## an N vacancy with added O near the interface of Al2O3 on GaN(0001), 1.5 Å into the GaN from interface 1, the Ga face, (0001), of GaN against Al2O3
HISS results
remark: one site in one model; the same calculation in HSE06 missed its lab check
(+1/-1) charge transition level above the VBM of GaN: 3.83 eV

## SiH2SiH2(ads) → 2 SiH2(ads) on CoSi2(111) with Si termination
optB88-vdW//rev-vdW-DF2 results
remark: not checked against measurements; a bond is so stretched that an adsorbate may be little more than its pieces
reaction energy relative to isolated adsorbed species, without coadsorbate interactions: -0.08 eV

## N_O defect in a-In-Ga-Zn-O with a cation ratio of In:Ga:Zn = 1:3:2, at an O site originally bonded to Ga at 1.85 Å, In at 2.09 Å, In at 2.09 Å, Fermi level at the conduction band minimum, against ½N2 and ½O2
HSE06 hybrid DFT results
remark: a learned potential made the glass; not checked against measurements, and a related check on crystals missed; a single hole may be bound too weakly; one site in one model
defect formation energy, q = 0: 4.74 eV

## gaseous CdO, name: cadmium monoxide
CCSD(T)//ωB97X-D3(BJ) results
remark: not checked against measurements; not a one-electron transition, so may not be a spectrum's first strong band; the neutral has a lower form
EA_v: 2.26 eV

## the reaction Mo((CH3)3CN)2Cl2* + O* → Mo(CH3C(CH2)(CH3)N)((CH3)3CN)Cl2* + OH* on Mo(110)
harmonic transition-state theory on rev-vdW-DF2 results
remark: this method missed its lab check on barriers
lg(kf/s⁻¹) at 200 °C, site-normalised, unit coverages: -0.5
lg(kf/s⁻¹) at 300 °C, site-normalised, unit coverages: 1.7
lg(kf/s⁻¹) at 400 °C, site-normalised, unit coverages: 3.2
base-10 logarithm of the per-site reverse rate constant in s⁻¹ at 300 °C and unit coverages: 5.3

## methylated amorphous SiO2 (a model of SiOCH), with 2.8 Si-CH3 and 1.4 OH per nm², reaction CHO2* + H2 → HCOOH + H* at a full inhibitor layer of HCOOH (bound by HCOOH + OH* → CHO2* + H2O; 1.4 per nm²), 1.45 nm² cell
HSE06-D3(BJ)//r²SCAN+rVV10 results
remark: r2SCAN+rVV10 missed its lab check on layers' densities and losses; one patch of a glass that a learned potential made; the slab may have a lower form
Ea from the adsorbed state: 1.82 eV
transition-state energy relative to the separated reactants: 1.72 eV
E(adsorbed products) − E(separated reactants): 0.59 eV
ΔE_rxn (separated reactants → separated products): 0.89 eV
energy cost of desorbing the volatile by-product: 0.30 eV

## ligand-exchange reaction CpNi(allyl) + AlH3 → CpNiH + AlH2(CH2CHCH2) in the gas phase
PW6B95-D3(BJ)//ωB97X-D3(BJ) results
remark: not checked against measurements
enthalpy of reaction at 298 K: 67.4 kJ mol⁻¹

## gaseous TiF4(NCMe), name: (acetonitrile)tetrafluorotitanium
ωB97M-V without VV10//ωB97X-D3(BJ) results
remark: not checked against measurements
average static electronic dipole polarizability: 9.48 Å³

## gas-phase protolysis Rh(acac)(cod) + HI → Rh(cod)I + Hacac, Hacac: acetylacetone (enol), acac: acetylacetonate, cod: 1,5-cyclooctadiene
transition-state theory with Eckart tunneling on PW6B95-D3(BJ)//ωB97X-D3(BJ) results
remark: the same calculation in ωB97M-V missed its lab check on rates
log₁₀ of the rate coefficient in cm³ molecule⁻¹ s⁻¹ at 100 °C in the high-pressure limit: -15.7
log₁₀ of the rate coefficient in cm³ molecule⁻¹ s⁻¹ at 200 °C in the high-pressure limit: -15.4
log₁₀ of the rate coefficient in cm³ molecule⁻¹ s⁻¹ at 300 °C in the high-pressure limit: -15.2
log₁₀ of the rate coefficient in cm³ molecule⁻¹ s⁻¹ at 400 °C in the high-pressure limit: -15.0

## gaseous pentamethylcyclopentadiene (C5Me5H), C atom (bonded to 3 C; C-C 1.35 to 1.49 Å; one of 2 alike), isolated molecule
HSE06 ΔSCF on r²SCAN+rVV10 geometries results
C 1s binding energy (referenced to the vacuum level, calibrated to one measured line): 289.67 eV
EB(C 1s) − EB(C 1s of C bonded to 4 H in gas-phase CH4): -1.17 eV

## AlN(0001) with 75% of the surface Al atoms bearing NH2 and 25% bearing NH3, reaction N-H* + HfCp(NMe2)3 → N-Hf(C5H5)(NMe2)2* + HNMe2 (HfCp(NMe2)3 = (cyclopentadienyl)tris(dimethylamido)hafnium), 1.00 nm² cell, gas at 10 Pa
transition-state theory on rev-vdW-DF2//r²SCAN+rVV10 results
remark: this method missed its lab check on sticking probabilities; an upper limit; the final products' energy is unknown; the polar slab has an unscreened field; the product isn't quite the equation's
log10 of the site-normalised net rate (s⁻¹) at 150 °C, parallel reactions not considered: -22.2
log10 of the site-normalised net rate (s⁻¹) at 250 °C, parallel reactions not considered: -18.8
log10 of the site-normalised net rate (s⁻¹) at 350 °C, parallel reactions not considered: -16.5
log10 of the site-normalised net rate (s⁻¹) at 450 °C, parallel reactions not considered: -14.8

## sphalerite-type CdTe
r2SCAN meta-GGA results
unit cell dimension a: 6.561 Å
experiment: a = 6.477 Å (cubic)

## amorphous Si3N4 film surface with NH2 and NH site densities of 4.3 and 4.3 nm⁻², respectively, reaction [C5H9O2]* + HfCl4 → Cl* + [C5H9O2]HfCl3 at a full inhibitor layer of pivalic acid (bound by tBuCOOH + NH2* → C5H9O2* + NH3; 3.4 per nm²), 1.16 nm² cell, gas at 10 Pa
transition-state theory on rev-vdW-DF2//r²SCAN+rVV10 results
remark: not checked against measurements; from a constrained structure, not a true saddle; its edge-sharing tetrahedra may be unusually reactive; one patch of a glass that a learned potential made; the final products' energy is unknown; the slab has a lower form; with estimated vibrations
log10 of the site-normalised net rate (s⁻¹) at 150 °C, parallel reactions not considered: -43.3
log10 of the site-normalised net rate (s⁻¹) at 250 °C, parallel reactions not considered: -35.4
log10 of the site-normalised net rate (s⁻¹) at 350 °C, parallel reactions not considered: -30.0

## HfZrO4 [Pc], C on O's site, polar orthorhombic phase, Hf and Zr in alternate (001) planes, charge +1, spin 1/2, on the O site with 2 Hf and 2 Zr at a mean 2.19 Å, about C1 symmetry, nucleus: Zr with 7 O at 2.04 to 2.27 Å, 4.52 Å from the atom with the most spin
HSE06 hybrid DFT results
remark: this charge is never the stable one
⁹¹Zr quadrupole coupling constant CQ: -19.5 MHz
quadrupolar asymmetry parameter ηQ: 0.49
Voronoi spin population of the atom: 0.005 electrons
integrated s spin density inside the atomic PAW sphere: 0.001 electrons
net p-electron spin within the atom's projector augmented-wave sphere: 0.001 electrons
integrated d spin density inside the atomic PAW sphere: 0.004 electrons

## Mo(110)/amorphous Al2O3/Mo(110) with an excess of 6.2 O atoms nm⁻², O atom (bonded to 3 Al at 1.77 to 2.07 Å; 1.7 Å from the defect's centre; 3.1 Å into the amorphous Al2O3 from the electrode's outer plane) at an O vacancy (3.9 Å into the amorphous Al2O3 from the electrode's outer plane) in a stack
LAK ΔSCF on r²SCAN geometries results
remark: atoms' shifts narrowly missed their lab check; one small model of the interface; the stack has a lower, rebuilt form; includes a wider rearrangement of the stack; the shift's zero is unsure by a few tenths of an eV
O 1s core-level shift relative to the mean binding energy 3 to 5.5 Å from the metal in defect-free amorphous Al2O3: -0.08 eV

## bare Ru(0001) slab, Si atom (in C3H9Si; bonded to 3 C, and to 3 Ru of the surface) of reacted SiHMe3 (split into C3H9Si (on Ru) and H (on Ru)), coverage 0.99 per nm²
r²SCAN+rVV10 results
remark: other products may be lower
shortest Si–C bond length: 1.89 Å
max. Si-C bond distance: 1.93 Å
minimum Si–Ru bond distance to the substrate: 2.42 Å
longest Si–Ru bond length to the surface: 2.70 Å
vertical position with respect to the top non-H surface atom prior to adsorption: 2.1 Å